{"formula": "ScAl", "sg": "Pm-3m", "case": "Ru on Sc's site, rich limits set by the pure elements or spontaneous vacancies, ignoring other compounds", "xc": "RPBE on r2SCAN geometries", "remark": "not checked against measurements; may not be converged with the cell's size", "solution energy of Ru under Sc-rich conditions, relative to bulk Ru [eV]": 0.36, "solution energy of Ru under Al-rich conditions, relative to bulk Ru [eV]": -0.50}
{"formula": "the gas-phase oxidative addition Rh(acac)(CO) + PH3 → RhH(acac)(PH2)(CO)", "case": "acac: acetylacetonate", "xc": "ωB97X-D3(BJ)", "net charge on the Rh atom in reactant 1 by Hirshfeld partitioning [e]": 0.26, "r(P-H) for the reacting bond of reactant 2 [Å]": 1.42, "P-H Mayer BO (reacting bond, reactant 2)": 0.98, "Hirshfeld charge at the P center of the second reactant [e]": 0.02}
{"formula": "the first transition state in the aqueous cleavage of the Si-Si bond of SiH2(NH2)-SiH3 (a cluster model of silicon-rich nitride) by OH⁻", "case": "3 further explicit waters, etchant at 1 mol/L, associative path; at this point: Si-O forms and H transfer", "xc": "B3LYP-D4/C-PCM", "Si–Si_LG distance (LG: leaving group) [Å]": 2.347, "unsigned wavenumber of the imaginary mode [1/cm]": 836, "length of the forming Si–O bond [Å]": 3.057, "entering group–reaction centre–leaving group angle [degrees]": 68}
{"formula": "beta-Ga2O3", "sg": "C2/m", "case": "Fe on Ga's site next to Si on Ga's site, charge +1, spin 5/2, on the Ga site with 4 O at a mean 1.84 Å and the Ga site with 6 O at a mean 2.00 Å, about Cs symmetry, nucleus: Si with 4 O at 1.65 Å, part of the defect, 3.29 Å from the atom with the most spin", "xc": "HSE06", "remark": "the isotropic part lacks core polarization", "isotropic hyperfine constant a(²⁹Si) [MHz]": -0.69, "A_dip(²⁹Si) (A∥ = A_iso + 2A_dip) [MHz]": -0.40}
{"formula": "V2AlC", "sg": "No. 194", "case": "Mo diffusing by the vacancy mechanism, on Al's site, paired with a vacancy of Al", "xc": "RPBE on r2SCAN geometries", "remark": "the same calculation in r2SCAN missed its lab check", "extrinsic diffusion activation energy (fixed vacancy concentration) [eV]": 1.21}
{"formula": "zincblende Si0.5Ge0.5", "case": "C incorporated on the Si sublattice adjacent to interstitial H, an ordered alloy, net spin 0 μB at charge +1 and 1 μB at charge 0", "xc": "DD-r2SCAN", "remark": "the same atoms are lower as another defect", "charge-state transition level (1+/0) referenced to the VBM [eV]": 0.08, "charge-state transition level (1+/0) under the CBM [eV]": 1.02}
{"formula": "the reaction Al(CH3)F2* → Al(CH3)F* + F* on Rh(100)", "xc": "harmonic transition-state theory on optB88-vdW//rev-vdW-DF2", "remark": "the same calculation in rev-vdW-DF2 missed its lab check on barriers", "log10(k1/s⁻¹), forward step, T = 200 °C": 3.6, "log10(k1/s⁻¹), forward step, T = 300 °C": 5.2, "log10(k1/s⁻¹), forward step, T = 400 °C": 6.4, "log10 kb (s⁻¹ per site, unit coverages) at 300 °C": 11.0, "log10 of the reactive sticking probability at 300 °C": -0.4}
{"formula": "GaN(0001) with 75% of a monolayer of Cl, counted per top Ga atom", "case": "recoil ejection of Cl from the surface, kick along the outward normal to the Cl atom, which has 2 Cl-Ga bonds to the surface and lies 0.24 Å below the highest atom, 1.05 nm² cell at 0 K", "xc": "HSE06 on r2SCAN geometries", "remark": "not checked against measurements", "vertical dissociation energy for removing a neutral chlorine atom at fixed geometry [eV]": 4.32}
{"formula": "polar o-HfO2 with 12.5% of the cations replaced by Gd and 3.12% of the O sites left vacant as compensation", "case": "(001) film at +2% biaxial strain, one quasi-random Hf28Gd4O62 cell, uniform polarization reversal through the tetragonal structure", "xc": "HSE06 on r2SCAN+rVV10 geometries", "remark": "not checked against measurements; the tetragonal structure is distorted; the reversed state isn't stable", "energy barrier to the tetragonal phase [meV per formula unit]": 31.1}
{"formula": "a-GaZnO (Ga:Zn = 2:1)", "case": "Ga atom (bonded to 5 O; 3.51 Å from the defect) at an O vacancy holding one H (charge -1; as H on metal; the missing O was bonded to 2 Ga and 1 Zn; nearest metals Ga at 1.6 Å, Zn at 1.8 Å, Ga at 3.1 Å, Zn at 3.4 Å and Ga at 3.5 Å)", "xc": "HSE06 on r2SCAN geometries", "remark": "such values missed their lab check; a learned potential made the glass; metals trap two of the electrons", "gallium-71 quadrupolar coupling C_Q [MHz]": -15.5}
{"formula": "one He atom on free-standing monolayer 1H-MoS2 with one Mo vacancy", "case": "in its well within the opening", "xc": "r2SCAN+rVV10", "aperture widening (avg. in-plane shift of nearest atoms away from guest) [Å]": 0.07}
{"formula": "ordered Mg0.25Zn0.75Se", "sg": "No. 215", "case": "interstitial As, an ordered alloy, with the pure elements as reservoirs", "xc": "HSE06", "remark": "a lower state may be missing; the guest may have taken a host atom's site; not checked against measurements", "formation energy in the +3 charge state with the Fermi level at the valence band maximum [eV]": 0.80}
{"formula": "NH2/NH-terminated β-Si3N4(0001) (6.0 NH2/nm², 6.0 NH/nm²)", "case": "etch step (*N)2(*NH)SnF + HF(g) + H2O(g) → (*N)2SnF2···*NH2 + H2O(g) (HF adding across the Sn-N back bond (to *NH), with H2O as the proton's relay; Sn in place of the reacting Si atom), 1.50 nm² cell", "xc": "HSE06-D3(BJ)//r2SCAN+rVV10 with a ωB97M-V cluster correction", "remark": "not checked against measurements", "total binding energy of the two coadsorbed reactants relative to the free molecules and surface (negative if bound) [eV]": -1.38}
{"formula": "AlN", "case": "Mo incorporated on the Al sublattice, charge 0, spin 1/2, about Cs symmetry, nucleus: N with 3 Al at 1.87 Å and 1 Mo at 2.22 Å, 2.22 Å from the atom with the most spin", "xc": "HSE06", "remark": "the ground state is unsure", "atomic p spin population ρp (PAW sphere) [electrons]": 0.002}
{"formula": "MgO", "case": "Pb incorporated on the Mg sublattice, charge +2, no free-carrier scattering", "xc": "HSE06 (partly with r2SCAN force constants) + T-matrix and Boltzmann transport", "remark": "the same calculation in r2SCAN missed its lab check on dopants that give free carriers; the defect's scattering is probably a little low", "lattice contribution to the thermal conductivity at 300 K with 1 × 10¹⁷ defects per cm³ [W/m·K]": 54.8, "lattice thermal conductivity at 300 K for a defect concentration of 1 × 10¹⁸ cm⁻³ [W/m·K]": 54.3, "lattice thermal conductivity at 300 K for a defect concentration of 1 × 10¹⁹ cm⁻³ [W/m·K]": 50.4, "lattice thermal conductivity at 300 K for a defect concentration of 1 × 10²⁰ cm⁻³ [W/m·K]": 34.5, "lattice part of the thermal conductivity at 300 K with 1 × 10²¹ defects per cm³ [W/m·K]": 12.2}
{"formula": "the reactant complex of the gas-phase oxidative addition WCp2 + N2H4 → W(NH2)2Cp2", "case": "triplet", "xc": "PBE0-D3(BJ)//ωB97X-D3(BJ)", "remark": "not checked against measurements; strong spin-orbit coupling is left out", "ΔH_298 with respect to the isolated reactants [kJ mol⁻¹]": -16.0}
{"formula": "zinc-blende CdTe", "sg": "F-43m", "case": "Mo on Cd's site, net spin 2 μB at charge +2 and 3 μB at charge +1", "xc": "r2SCAN", "remark": "such values missed their lab check", "0 K emission peak width (FWHM) for capture of a CBM electron by the +2 charge state [eV]": 0.11}
{"formula": "the reaction AlH3(N(CH3)3)* → AlH2(N(CH3)3)* + H* on Al-terminated Al3Ti(110) precovered with 17.9 Ti per nm²", "case": "1.4 nm² cell", "xc": "harmonic transition-state theory on optB88-vdW//rev-vdW-DF2", "remark": "the same calculation in rev-vdW-DF2 missed its lab check on clean surfaces' barriers; the program warned about an electronic state; an adsorbed state may be short-lived; it may split as it lands; the surface itself rearranges; may be too fast, as any rise to the separated fragments isn't counted", "log10(k1/s⁻¹), forward step, T = 200 °C": 13.0, "log10(k1/s⁻¹), forward step, T = 300 °C": 13.1, "log10(k1/s⁻¹), forward step, T = 400 °C": 13.1}
{"formula": "Cu(C2H5)* → Cu(C2H4)* + H* step on a η2-CuAl(001) slab with Al/Cu termination, Miller indices referred to axes b < c < a", "xc": "optB88-vdW//rev-vdW-DF2", "remark": "this method puts whole depositions too far uphill", "ΔE of reaction with adsorbates at infinite separation [eV]": 0.30}
{"formula": "amorphous HfO2 on amorphous In2O3", "case": "O atom (bonded to 1 H at 0.97 Å and 2 In at 2.09 to 2.18 Å; bonded to the added H; 2.7 Å into the amorphous In2O3 from the interface) at interstitial H (charge +1; 2.1 Å into the amorphous In2O3 from the interface) in a stack", "xc": "PBEsol ΔSCF on HSE06 geometries", "remark": "atoms' shifts narrowly missed their lab check; one small model of the interface", "change in the same atom's O 1s binding energy on introducing the defect [eV]": 1.62, "O 1s binding-energy shift excluding final-state screening, vs. the same atom with no defect [eV]": 0.87, "screening part of the defect-induced O 1s core-level shift (same atom, with vs. without the defect) [eV]": 0.75}
{"formula": "amorphous In-Ga oxide (In:Ga = 2:1)", "case": "In atom (bonded to 6 O; to 7 O without the defect; 2.37 Å from the defect) at an O vacancy (charge +2; the missing O was bonded to 2 In and 2 Ga; nearest metals Ga at 2.3 Å, Ga at 2.3 Å, In at 2.4 Å, In at 2.4 Å and In at 3.6 Å)", "xc": "HSE06 on r2SCAN geometries", "remark": "such values missed their lab check, which had only other elements; a learned potential made the glass", "¹¹⁵In quadrupolar coupling constant C_Q [MHz]": 218}
{"formula": "silanol-terminated SiO2 (α-cristobalite, (101) face) with 4.9 single ≡Si–OH sites per nm²", "case": "Cl atom (in C2H3Cl2HfO2; bonded to Hf; one of 2 alike) of the adsorbed product of the step O-HfCl3* + AcOH → O-HfCl2(OAc)* + HCl (earlier: HfCl4 binds at O-H and loses Cl as HCl), coverage 0.61 per nm²", "xc": "r2SCAN+rVV10", "remark": "the product may have lower forms", "bond length d(Cl-Hf) [Å]": 2.33, "height above the topmost non-hydrogen atom of the adsorbate-free surface [Å]": 2.8}
{"formula": "RhSi", "sg": "No. 62", "case": "Co diffusing by the vacancy mechanism, on Rh's site, paired with a vacancy of Rh, axes b < a < c", "xc": "optB86b-vdW on r2SCAN geometries", "Co magnetic moment in the lowest-energy configuration [μB]": 0.33}
{"formula": "SiC", "sg": "No. 216", "case": "recoiling C atom, bonded to 4 Si, 184-atom cell at 0 K, kicked along [-0.2 -1 -0.57], 29° from pointing at a bonded neighbour, on a line that passes 0.9 Å from the Si atom 1.6 Å ahead, one trajectory after a recoil of 35.7 eV", "xc": "r2SCAN molecular dynamics", "PE at 2.35 fs, referenced to the perfect lattice [eV]": 5.10, "PE at 3.31 fs, referenced to the perfect lattice [eV]": 10.34, "PE at 4.84 fs, referenced to the perfect lattice [eV]": 16.08, "PE at 7.31 fs, referenced to the perfect lattice [eV]": 10.51, "PE at 10.6 fs, referenced to the perfect lattice [eV]": 12.46, "PE at 16.37 fs, referenced to the perfect lattice [eV]": 22.01}
{"formula": "amorphous In-Ga-Zn oxide (In:Ga:Zn = 1:3:6)", "case": "O atom (bonded to 1 Ga and 3 Zn; 2.92 Å from the defect) at an O vacancy holding two H (charge +2; as one H on metal and a hydroxyl; the missing O was bonded to 2 Ga and 1 Zn; nearest metals Ga at 1.8 Å, Ga at 1.9 Å, Zn at 2.6 Å, Zn at 3.2 Å and Ga at 3.4 Å)", "xc": "HSE06 on r2SCAN geometries", "remark": "such values missed their lab check; a learned potential made the glass", "oxygen-17 quadrupolar coupling C_Q [MHz]": -3.81}
{"formula": "Mo", "sg": "No. 229", "case": "randomly placed W atoms on Mo sites, 25.0 per 100 lattice sites, atoms at rest, averaged over directions", "xc": "PBEsol + Kubo-Greenwood", "remark": "the extrapolation to zero broadening is over 20% unsure; spin-orbit coupling, which is left out, would probably raise it", "ρ_res [μΩ cm]": 1.1, "specific residual resistivity of the defects ρ0/c [μΩ cm per % of sites]": 0.044}
{"formula": "reaction Si3H8* → SiH3SiH2* + SiH3* on Ni-terminated δ-Ni2Si(100) (axes b < a < c) precovered with 5.7 Cl per nm²", "case": "1.05 nm² cell", "xc": "harmonic transition-state theory on optB88-vdW//rev-vdW-DF2", "remark": "the same calculation in rev-vdW-DF2 missed its lab check on clean surfaces' barriers; an adsorbed state may be short-lived; it may split as it lands; only an estimate, as no saddle converged", "log10(k1/s⁻¹), forward step, T = 200 °C": 2.7, "log10(k1/s⁻¹), forward step, T = 300 °C": 4.3, "log10(k1/s⁻¹), forward step, T = 400 °C": 5.5}
{"formula": "a-GaZnO (Ga:Zn = 5:1)", "case": "O atom (bonded to 3 Ga; 2.88 Å from the defect) at an O vacancy holding two H (charge +2; as one H on metal and a hydroxyl; the missing O was bonded to 2 Ga and 1 Zn; nearest metals Ga at 1.8 Å, Ga at 2.1 Å, Zn at 2.5 Å, Ga at 2.9 Å and Ga at 3.1 Å)", "xc": "LAK on r2SCAN geometries", "remark": "such values missed their lab check; a learned potential made the glass", "oxygen-17 quadrupolar coupling C_Q [MHz]": 5.47}
{"formula": "interstitial Si near the interface of SiO2 on Si(001) (model 3)", "case": "4.2 Å into the amorphous SiO2 from interface 1, bonded to 4 O at charge +2, bonded to 3 O + 1 Si at charge 0", "xc": "TASK", "remark": "one site in one model; shallow levels aren't counted; the defect moves or rebonds away from this site", "charge state stable for all Fermi levels in the Si band gap [e]": 0.00}
{"formula": "perovskite BaTiO3 with 2 Sr for Ba and 2 Zr for Ti in 8 formula units", "case": "one quasi-random cell, stress-free, space group Cm, pseudocubic axes a ≤ b ≤ c, single domain at 0 K and fixed strain", "xc": "r2SCAN+rVV10 with PBEsol's Born charges and ε∞", "remark": "this method missed its lab check; the cell is polar, so this may be a frozen ferroelectric's response", "⟨εs⟩": 44.7, "total (electronic + ionic) dielectric constant along a": 52.2, "b-axis static dielectric constant": 52.2, "static dielectric tensor component εcc": 29.7}
{"formula": "InGaZnO4", "sg": "P2/m", "case": "W on In's site next to a vacancy of Ga, Ga and Zn ordered in rows, charge -1, spin 1/2, on the In site with 6 O at a mean 2.19 Å, about C1 symmetry, nucleus: In with 6 O at 2.12 to 2.26 Å, 3.34 Å from the atom with the most spin", "xc": "HSE06", "remark": "sensitive to the k-mesh; the isotropic part lacks core polarization", "isotropic part of the ¹¹⁵In hyperfine interaction [MHz]": 318, "anisotropic ¹¹⁵In hyperfine interaction constant b (A∥ = a + 2b) [MHz]": 4.69}
{"formula": "unsupported 6-cation-layer Hf0.5Zr0.5O2 (101) slab cleaved from the tetragonal P42/nmc phase", "case": "indexed on a 3.6 × 3.6 × 5.2 Å cell, Hf and Zr in alternate planes, bare, doped with 2 Dy for Hf and 1 O vacancy per 45 Å² cell, dopants in the middle layers", "xc": "PBEsol on r2SCAN+rVV10 geometries", "remark": "not checked against measurements; the doped film is only metastable; includes a rearrangement of a face", "E_sol(Dy) per Dy, bixbyite Dy2O3 absorbed, monoclinic HfO2 expelled [eV per Dy]": -0.246, "magnitude of the doping-induced change in the vacuum-level step [eV]": 0.41}